Q: What does r2SCAN+rVV10 shifted to the HSE06 gap give for BaY2Te4 [Cmcm]?
A: The refractive index n (λ → ∞) is 2.75, the electronic part of the relative permittivity (ε_el) is 7.57, the optical constant n at 589 nm is 3.10, the long-wavelength birefringence is 0.043, the birefringence at 589 nm is 0.069 and the direct-transition absorption onset at α = 1 × 10⁴ cm⁻¹ is 1.74 eV.

Task: estimate the r2SCAN shifted to the HSE06 gap result for MgN4Ta2 [Cmcm].
Answer: refractive index n (λ → ∞) 3.07, electronic part of the relative permittivity (ε_el) 9.42, optical constant n at 589 nm 3.61, long-wavelength birefringence 0.303, birefringence at 589 nm 0.634 and direct-transition absorption onset at α = 1 × 10⁴ cm⁻¹ 2.15 eV

Task: estimate the r2SCAN shifted to the HSE06 gap result for Dy2Li3S6Tb [C2/m].
Answer: refractive index n (λ → ∞) 2.33, electronic part of the relative permittivity (ε_el) 5.42, optical constant n at 589 nm 2.45, long-wavelength birefringence 0.097, birefringence at 589 nm 0.118 and Abbe's number 15

Q: What does r2SCAN+U shifted to the HSE06 gap give for CaO20P4V4 [P-1]?
A: The refractive index n (λ → ∞) is 2.14, the electronic part of the relative permittivity (ε_el) is 4.59, the optical constant n at 589 nm is 2.29, the long-wavelength birefringence is 0.271, the birefringence at 589 nm is 0.321 and the direct-transition absorption onset at α = 1 × 10⁴ cm⁻¹ is 2.54 eV.

Task: estimate the r2SCAN shifted to the HSE06 gap result for BiLu3O3 [C2/m].
Answer: refractive index n (λ → ∞) 3.09, electronic part of the relative permittivity (ε_el) 9.55, optical constant n at 589 nm 2.98, long-wavelength birefringence 0.894, birefringence at 589 nm 0.733 and direct-transition absorption onset at α = 1 × 10⁴ cm⁻¹ 0.96 eV

Task: estimate the r2SCAN shifted to the HSE06 gap result for BaEu6H2Si3B6O26 [P6mm].
Answer: refractive index n (λ → ∞) 1.82, electronic part of the relative permittivity (ε_el) 3.31, optical constant n at 589 nm 1.87, long-wavelength birefringence 0.081, birefringence at 589 nm 0.116 and Abbe's number 16

Q: What does r2SCAN+rVV10 shifted to the HSE06 gap give for MgCd2ZnTe4 [I-4]?
A: The refractive index n (λ → ∞) is 2.58, the electronic part of the relative permittivity (ε_el) is 6.66, the optical constant n at 589 nm is 2.90, the long-wavelength birefringence is 0.014, the birefringence at 589 nm is 0.017 and the direct-transition absorption onset at α = 1 × 10⁴ cm⁻¹ is 2.17 eV.

Q: What does r2SCAN shifted to the HSE06 gap give for CsBiZnF6 [P-31c]?
A: The refractive index n (λ → ∞) is 1.52, the electronic part of the relative permittivity (ε_el) is 2.32, the optical constant n at 589 nm is 1.54, the long-wavelength birefringence is 0.031, the birefringence at 589 nm is 0.033 and the Abbe's number is 44.

Q: What does r2SCAN shifted to the HSE06 gap give for BaN4WZr [P2_1/m]?
A: The refractive index n (λ → ∞) is 2.46, the electronic part of the relative permittivity (ε_el) is 6.03, the optical constant n at 589 nm is 2.59, the long-wavelength birefringence is 0.184, the birefringence at 589 nm is 0.190 and the Abbe's number is 14.

Task: estimate the r2SCAN+rVV10 shifted to the HSE06 gap result for vacancy-ordered double perovskite cesium hexaiodoplatinate(IV).
Answer: refractive index n (λ → ∞) 2.40, electronic part of the relative permittivity (ε_el) 5.76, optical constant n at 589 nm 3.09, direct-transition absorption onset at α = 1 × 10⁴ cm⁻¹ 1.82 eV, calculated blueshift of the absorption onset from the bandgap 0.67 eV and direct-transition absorption onset at α = 10 × 10⁴ cm⁻¹ 2.11 eV

Task: estimate the r2SCAN shifted to the HSE06 gap + SOC result for BiAlO3 [P4mm].
Answer: refractive index n (λ → ∞) 2.32, electronic part of the relative permittivity (ε_el) 5.38, optical constant n at 589 nm 2.43, long-wavelength birefringence 0.216, birefringence at 589 nm 0.275 and Abbe's number 15

Task: estimate the r2SCAN+rVV10 shifted to the HSE06 gap result for CsLiSrCl4 [P21/m].
Answer: refractive index n (λ → ∞) 1.65, electronic part of the relative permittivity (ε_el) 2.73, optical constant n at 589 nm 1.67, long-wavelength birefringence 0.020, birefringence at 589 nm 0.021 and Abbe's number 49